{"compound": "Ra2SrPtO6", "space_group": "Fm-3m", "system": "Y substituting for Ra, 1 in 8", "method": "BEEF-vdW", "N(E) within ~0.4 eV of E_F [states/eV per atom]": 0.676}